CCSD(T)//ωB97X-D3(BJ) predicts that gaseous CI4 (name: tetraiodomethane) has a vertical ionization energy of 9.01 eV.

r²SCAN + T-matrix and Boltzmann transport gives Ta_Si in β-CSi (+1 charge state, 1 × 10²⁰ defects per cm³, excluding phonon scattering by free carriers) (remark: this method missed its lab check on dopants that give free carriers; the defect's scattering is probably a little low) a reduction of the lattice thermal conductivity at 300 K of 67 % and an added thermal resistivity at 300 K of 4.0 m K/kW.

HSE06 predicts that Pt_Ga in ZB AsGa (chemical potentials referenced to the elemental phases) (remark: a hybrid suits this metal reservoir poorly; not checked against measurements) has a formation energy with Fermi level in mid gap of 1.90 eV, a most stable charge with Fermi level in mid gap of 0.00 e, a formation energy with Fermi level at valence band top (charge +1) of 1.61 eV, a formation energy with Fermi level at valence band top (charge 0) of 1.90 eV, a formation energy with Fermi level at valence band top (charge -1) of 2.60 eV and a formation energy with Fermi level at valence band top (charge -2) of 3.78 eV.

r²SCAN predicts that the N_i–N_i center in monoclinic HfO2 (charge +2, at a 3-fold site of O, C1 symmetry, local vibrational mode: the 3rd highest of 4) (remark: its lab check passed, but had no case like this) has a harmonic wavenumber of 1076 cm-1, a harmonic wavenumber (¹⁵N in place of ¹⁴N at both of the defect's N) of 1049 cm-1 and a harmonic wavenumber (¹⁸O in place of ¹⁶O at an O 1.35 Å from the defect's N) of 1065 cm-1.

RPBE predicts that WC (P-6m2) (WC-type structure, in tension along [2-1-10], other stresses relaxed) has a true tensile stress (at 1% tensile strain) of 5.70 GPa, a true tensile stress (at 2.5% tensile strain) of 13.6 GPa, a true tensile stress (at 5% tensile strain) of 25.0 GPa, a true tensile stress (at 7.5% tensile strain) of 34.6 GPa, a true tensile stress (at 10% tensile strain) of 42.8 GPa and a true tensile stress (at 12.5% tensile strain) of 49.1 GPa.

binary-encounter-Bethe (BEB) theory on Hartree-Fock orbitals with an ωB97M-V threshold predicts that gaseous SiH2(PH3) (name: dihydrido(phosphine)silicon) (remark: not checked against measurements) has a total electron-impact ionization cross section at 70 eV of 9.47 Å², a total electron-impact ionization cross section at 100 eV of 8.65 Å², a total electron-impact ionization cross section at 200 eV of 6.27 Å², a total electron-impact ionization cross section at 500 eV of 3.43 Å² and a total electron-impact ionization cross section at 1000 eV of 2.02 Å².

ωB97M-V//ωB97X-D3(BJ) predicts that the gas-phase dissociative ionization e⁻ + MoCl3(NCMe)2 → MoCl3(NCMe) + MeCN⁺ + 2 e⁻ (NCMe: acetonitrile) (remark: not checked against measurements) has a thermochemical threshold energy at 0 K of 12.94 eV.

DD-PBE0 on HSE06 geometries gives the N_O–P_Si center in α-quartz O2Si (P3221) (charge -1, spin 1/2, about C1 symmetry, nucleus: Si with 4 O at 1.60 to 1.63 Å, 2.98 Å from the atom with the most spin) (remark: this charge is never the stable one; the isotropic part lacks core polarization) an isotropic ²⁹Si hyperfine coupling a of 14.6 MHz and an axial ²⁹Si hyperfine coupling b (A∥ = a + 2b) of 0.47 MHz.